Simulation summary

We ran r2SCAN meta-GGA on monoclinic Au3Ag8Pd (P2/m) and found that its ε′(633 nm) is -13 and its imaginary permittivity ε″ at 633 nm is 6.0. We ran r2SCAN meta-GGA on MgPd6Al (P4/mmm) and found that its C11 is 234 GPa, its C12 is 92.6 GPa, its C13 is 153 GPa, its C33 is 189 GPa, its C44 is 77.8 GPa and its C66 is 12.6 GPa. When rhombohedral AlInTl2F6 (R-3) is calculated with r2SCAN meta-GGA, the me* in the ab plane is 0.67 m_e and the me* along c is 0.46 m_e. When monoclinic MgTlKBr4 (P2_1/m) is calculated with HSE06 hybrid DFT, the calculated smallest direct gap is 5.14 eV, the calculated E_gap with SO coupling is 4.68 eV and the calculated minimum direct band gap with spin-orbit coupling is 4.78 eV. When SrGa2Al (Pnma) is calculated with r2SCAN meta-GGA, the Sr 4d PDOS at EF (states/eV/Sr atom) is 0.23, the Ga 4s PDOS at EF (states/eV/Ga atom) is 0.018, the Ga 4p PDOS at EF (states/eV/Ga atom) is 0.29 and the Al 3p PDOS at EF (states/eV/Al atom) is 0.19. When rhombohedral LaFe3B4O12 (R32) is calculated with r2SCAN+U, the ⟨μ_spin(Fe)⟩ including induced moments is 5 Bohr magnetons. We ran r2SCAN meta-GGA on tetragonal Pd9Mn2Sb (P4/mmm) and found that its shortest Mn–Pd bond length is 2.74 Å, its minimum Pd–Pd interatomic distance is 2.76 Å and its shortest Pd–Sb bond length is 2.80 Å. When orthorhombic InTa3C (Cmcm) is calculated with r2SCAN meta-GGA, the average net Bader charge per Ta atom is 0.91 e, the average net Bader charge per In atom is -0.68 e and the average net Bader charge per C atom is -2.07 e. When trigonal Lu2CBr2 (P-3m1) is calculated with r2SCAN+rVV10, the ΔE_hull is 0.0 meV per atom, the cohesive energy Ec is 5.52 eV per atom and the calculated density is 7.88 g cm⁻³. We ran HSE06 hybrid DFT on rhombohedral W3CeRb2O12 (R-3m) and found that its calculated band gap is 3.3 eV. When orthorhombic Ga3Ni2Sr (Cmcm) is calculated with r2SCAN meta-GGA, the imaginary part of the dielectric constant due to interband transitions at 3 eV is 13 and the imaginary part of the dielectric constant due to interband transitions at 5 eV is 7.8. We ran r2SCAN meta-GGA on monoclinic Ca2SrF7 (C2/m) and found that its ΔHf is -3.8 eV per atom. When hexagonal Zn2Pt3Sc3 (P6_3/mcm) is calculated with r2SCAN meta-GGA, the Sc 3d PDOS at EF (states/eV/Sc atom) is 0.83, the Pt 5d PDOS at EF (states/eV/Pt atom) is 0.13 and the Zn 3d PDOS at EF (states/eV/Zn atom) is 0.007. We ran r2SCAN meta-GGA on hexagonal Ga3Rh2Sc3Ge (P-62m) and found that its reflectivity (450 nm) is 49 %, its reflectivity (550 nm) is 53 %, its reflectivity (633 nm) is 55 % and its reflectivity (650 nm) is 55 %. We ran r2SCAN+rVV10 on trigonal Tl2GeAs2S6 (P-3) and found that its Tl 6s orbital occupancy per atom is 1.9, its occupied Tl 6s band center relative to the valence band maximum is -3.99 eV, its Tl 6p orbital occupancy per atom is 0.9, its Ge 4s orbital occupancy per atom is 1.3, its occupied Ge 4s band center relative to the valence band maximum is -9.30 eV and its Ge 4p orbital occupancy per atom is 2.2. When monoclinic Sb2CNH3F14 (P2_1/m) is calculated with r2SCAN+rVV10, the ΔE_hull is 18 meV per atom, the cohesive energy Ec is 3.83 eV per atom, the calculated density is 3.49 g cm⁻³ and the DFT+SOC formation energy is -2.042 eV per atom. When monoclinic Mn2CdI6 (C2/m) is calculated with r2SCAN+U+rVV10, the magnetization M is 0.0 μ_B/atom. We ran r2SCAN+rVV10 on monoclinic MgTlNaI4 (P2_1/m) and found that its cell volume per atom is 38 Å3/atom. When monoclinic CaMnS2O8 (C2/m) is calculated with r2SCAN+U, the G is 32.6 GPa, the Young's modulus E is 82.5 GPa, the Poisson coefficient is 0.26, the calculated density is 3.07 g cm⁻³, the bulk modulus (K) is 54.2 GPa and the AU is 0.99. We ran r2SCAN meta-GGA on orthorhombic GaCr5 (Cmmm) and found that its electron band mass is 0.97 m_e. We ran r2SCAN meta-GGA on tetragonal CaB2C (P4_2/mbc) and found that its ε′(633 nm) is 0.03 and its imaginary permittivity ε″ at 633 nm is 4.4. When monoclinic Mo2Y2Si2C (C2/m) is calculated with r2SCAN meta-GGA, the L* value is 76, the a* (CIELAB colour) is -2, the b* value is 2 and the metric chroma C*ab is 3. We ran r2SCAN meta-GGA on monoclinic NbZrCa2N4 (P2/m) and found that its L* value is 54, its a* (CIELAB colour) is -6, its b* value is -15 and its metric chroma C*ab is 16. We ran r2SCAN shifted to the HSE06 gap + SOC on trigonal BiSbTeO6 (P-31c) and found that its n(0) is 2.47, its electronic dielectric constant is 6.09, its refractive index at a wavelength of 589 nm is 2.80, its birefringence in the long-wavelength limit is 0.076, its birefringence at a wavelength of 589 nm is 0.110 and its optical absorption edge at 1 μm⁻¹ (direct transitions only) is 2.17 eV. When monoclinic Pt8Fe2Nb (C2/m) is calculated with r2SCAN meta-GGA, the Nb 4d orbital occupancy per atom is 4.1, the mean energy of the filled niobium 4d states measured from the Fermi level is -3.58 eV, the Fe 3d orbital occupancy per atom is 6.4, the mean energy of the filled iron 3d states measured from the Fermi level is -3.88 eV, the Pt 5d orbital occupancy per atom is 9.0 and the mean energy of the filled platinum 5d states measured from the Fermi level is -3.63 eV. We ran r2SCAN meta-GGA on LiPdF6 (R-3) and found that its worst-axis ρ0λ is 38.4 ×10⁻¹⁶ Ω m² and its transport spin polarization is -100 %. We ran r2SCAN meta-GGA on monoclinic CoMg2Ge2 (C2/m) and found that its average net Bader charge per Mg atom is 1.60 e, its average net Bader charge per Co atom is -0.65 e and its average net Bader charge per Ge atom is -1.27 e. When triclinic Cu2NiMn3P6O24 (P1) is calculated with r2SCAN+U, the calculated band gap is 0.4 eV. We ran r2SCAN meta-GGA on hexagonal IrScGe (P-62m) and found that its interband ε2 averaged over 800–2500 nm is 19. When monoclinic CeAsO3 (P2_1/m) is calculated with r2SCAN+U, the Ce 5d orbital occupancy per atom is 1.1, the occupied Ce 5d band center relative to the valence band maximum is -4.62 eV, the Ce 4f orbital occupancy per atom is 1.2, the occupied Ce 4f band center relative to the valence band maximum is -0.25 eV, the As 4s orbital occupancy per atom is 1.2 and the occupied As 4s band center relative to the valence band maximum is -8.55 eV. We ran r2SCAN+rVV10 on monoclinic Ca4NS (P2/m) and found that its shortest Ca–N bond length is 2.44 Å and its shortest Ca–S bond length is 2.76 Å. When rhombohedral Sc8PSe4S3 (R-3m) is calculated with r2SCAN meta-GGA, the wavelength of the dip in R(λ) is 460 nm and the minimum reflectance of the dip is 13 %.